Within DD-PBE0, O interstitial defect in amorphous InGaZnO4 (at a site where it rests at charge 0 as a peroxide ion, with O bonded to Ga at 1.96 Å, Zn at 2.07 Å, In at 2.38 Å, and O bonded to Ga at 2.05 Å, Ga at 2.12 Å, In at 2.38 Å, Fermi level at the conduction band minimum, against ½O2) (remark: a learned potential made the glass; not checked against measurements, and a related check on crystals missed; one site in one model; includes a lasting rearrangement of the glass) is found to have an E^f (q = -2) of -2.25 eV.
Within r²SCAN+SOC, SnTa3S6 (space group #193) (after r2SCAN structural relaxation) is found to have a resistivity–mean free path product for transport along a, constant-λ approximation of 26.4 ×10⁻¹⁶ Ω m², a (ρ₀λ)_c, constant mean free path of 598 ×10⁻¹⁶ Ω m² and a constant-mean-free-path ρλ (harmonic mean over the three principal axes) of 38.7 ×10⁻¹⁶ Ω m².
Within r²SCAN on HSE06 geometries, a H–B defect pair (H_i–B_C) in 4H-silicon carbide (4H polytype, charge -1, spin 1/2, on the quasi-cubic site of C, about Cs symmetry, nucleus: H with 1 B at 1.31 Å and 2 Si at 1.68 to 1.70 Å, part of the defect and with the most spin) (remark: this charge is never the stable one) is found to have a ¹H isotropic hyperfine coupling constant of 171 MHz, an axial component b of the ¹H hyperfine tensor (with A∥ = a + 2b) of 7.26 MHz and a spin density integrated over the atom's Voronoi cell of 0.155 electrons.
Randomly placed Cu vacancies in Cu3Al (space group Pmmn) (6.2 per 100 lattice sites, or 8% of the Cu sites, atoms at rest, averaged over directions) was studied in r²SCAN + Kubo-Greenwood on PBEsol geometries (remark: not checked against measurements; a cell changed shape, which a film might not allow), where its residual electrical resistivity equals 15.7 micro-ohm cm and its residual resistivity per unit defect concentration equals 2.5 μΩ cm per % of sites.
Within r²SCAN+rVV10, the reaction Si-H* + SiH4 → Si-SiH3* + H2 (ligand exchange on a hydrogen-ended surface) on H:Si(100)-2×1 with both atoms of every dimer singly terminated (cell area 1.18 nm²) is found to have a length of the new Si-Si bond in the product of 2.33 Å.
SiBrN(CH3)2* → N(CH3)2* + SiBr* on Si-terminated C54-TiSi2(111) was studied in rev-vdW-DF2 (remark: this method missed its lab check), where its barrier height from the adsorbed reactant to the transition state equals 0.53 eV.
Within r2SCAN, the Σ51(117)[1-10] symmetric tilt GB in fcc Ir is found to have a radius of the largest interstitial hole, to the nearest nucleus of 2.14 Å.
CCHC/Al3Ti(110) (Al-terminated) was studied in r²SCAN+rVV10//rev-vdW-DF2 (remark: the same calculation in rev-vdW-DF2 missed its lab check), where its ΔE_form (ref. CH4(g) and H2(g)) equals 4.58 eV.
A surface Ti atom (bonded to 5 O, and to O of the adsorbate; 0.7 Å below the adsorbate-free surface's top heavy atom) beside the adsorbed product of the step MoO2Cl2 → MoO2Cl* + Cl* on TiO2(101) (anatase, clean surface) (at a coverage of 0.86/nm²) was studied in HSE06 ΔSCF on r²SCAN+rVV10 geometries (remark: its lab check passed, but had no case like this; the product may have lower forms; less sure for a transition metal in a compound), where its Ti 2p3/2 BE shift from the substrate signal equals -0.05 eV.
an O dangling bond with two Hf back bonds close to the interface of amorphous HfO2 on monolayer WS2 (1.2 angstroms inside the HfO2 (amorphous) from interface 1) was studied in HSE06+D3(BJ) (remark: one site in one model; one charge is only metastable; the glass itself may hold the carrier; this method missed its lab check; includes rebonding), where its configuration-coordinate difference ΔQ between the +1 and -1 charge states equals 18.2 amu^½ Å.
Within ωB97M-V//r²SCAN+rVV10, HfCl4 adsorbed on a full inhibitor layer of aniline (bound by aniline + OH* → C6H6N* + H2O; 4.5 per nm²), less one molecule per cell, on amorphous Al2O3 with 7.2 OH/nm² (surface cell area 1.11 nm²) (remark: not checked against measurements; one patch of a glass that a learned potential made; the slab has a lower form) is found to have a ΔE_ads for the molecularly adsorbed state (negative = stable) of -1.87 eV.
Within HSE06, rock salt tin antimonide (space group #225) (after r2SCAN structural relaxation) (remark: without dispersion, so weakly bound layers or chains may lie too far apart) is found to have an average Fermi velocity of 16.4 ×10⁵ m/s.